Relaxed structures from a DFT study of the reaction H2O* → OH* + H* on Mo(321) precovered with 10.8 F per nm²

They can include metastable forms and reference structures, such as a clean host or a free molecule. Learned potentials proposed many of the starting structures, and made any amorphous part.

A slab (F12Mo66), relaxed in rev-vdW-DF2 with the first 30 atoms held:
78
Lattice="9.9571 0 0 -1.9914 11.1768 0 0 0 25" pbc="T T F"
Mo 0 0 6
Mo 7.966 1.863 6
Mo 5.974 3.726 6
Mo 3.983 5.588 6
Mo 1.991 7.451 6
Mo 0 9.314 6
Mo 2.987 0.532 6.841
Mo 0.996 2.395 6.841
Mo 8.961 4.258 6.841
Mo 6.97 6.121 6.841
Mo 4.978 7.983 6.841
Mo 2.987 9.846 6.841
Mo 5.974 1.065 7.683
Mo 3.983 2.927 7.683
Mo 1.991 4.79 7.683
Mo 0 6.653 7.683
Mo 7.966 8.516 7.683
Mo 5.974 10.379 7.683
Mo 8.961 1.597 8.525
Mo 6.97 3.46 8.525
Mo 4.978 5.322 8.525
Mo 2.987 7.185 8.525
Mo 0.996 9.048 8.525
Mo -0.996 10.911 8.525
Mo 3.983 0.266 9.366
Mo 1.991 2.129 9.366
Mo 0 3.992 9.366
Mo 7.966 5.854 9.366
Mo 5.974 7.717 9.366
Mo 3.983 9.58 9.366
Mo 6.99 0.819 10.205
Mo 4.999 2.677 10.201
Mo 3.006 4.537 10.205
Mo 1.019 6.398 10.226
Mo -0.97 8.257 10.22
Mo 6.993 10.123 10.21
Mo 0.038 1.308 11.067
Mo 8.002 3.17 11.068
Mo 6.022 5.039 11.098
Mo 4.031 6.897 11.103
Mo 2.042 8.757 11.097
Mo 0.049 10.611 11.093
Mo 4.994 0.017 11.843
Mo 2.994 1.866 11.844
Mo 5 9.327 11.843
Mo 0.993 3.739 11.856
Mo -0.978 5.572 11.895
Mo 6.998 7.483 11.852
Mo 7.968 0.442 12.728
Mo 5.948 2.266 12.736
Mo 3.938 4.129 12.728
Mo 1.952 6.003 12.75
Mo -0.024 7.857 12.763
Mo 7.933 9.767 12.756
Mo 1.003 1.185 13.474
Mo 6.967 4.915 13.524
Mo 5.016 6.751 13.533
Mo 3.019 8.638 13.526
Mo 1.054 10.474 13.521
Mo 9.028 2.885 13.584
Mo 2.049 3.415 14.344
Mo 4.005 1.524 14.36
Mo -0.075 5.231 14.374
Mo 7.973 7.117 14.384
Mo 5.977 8.987 14.371
Mo 4.021 10.861 14.364
F 6.923 3.089 14.56
F 5.022 4.961 14.643
F 3.095 6.853 14.631
F 1.076 8.697 14.655
F -0.892 10.623 14.662
F 9.225 3.509 15.558
F 1.493 4.798 15.739
F 5.201 0.811 15.896
F 3.221 2.682 15.883
F -0.798 6.428 15.91
F 7.182 8.284 15.898
F 5.176 10.111 15.912
